DFT results

Crystal & Symmetry & Case & Method & Result \\
\hline
Cu2ZrP2 & P-3m1 & +1.2% uniaxial strain along [0001] & PBEsol+SOC & density of states within about 0.2 eV of the Fermi level 0.150 states/eV per atom \\
β′-ZnCu & - & - & revTPSS & density of states within about 0.2 eV of the Fermi level 0.245 states/eV per atom; mean Fermi velocity 12.91 10⁵ m/s \\
Ni₆BSi₂ & #189 & - & DFT (PBEsol) & density of states within about 0.2 eV of the Fermi level 0.437 states/eV per atom \\
W & Fm-3m & - & DFT (PBE) & density of states within about 0.2 eV of the Fermi level 1.290 states/eV per atom; mean Fermi velocity 4.718 10⁵ m/s \\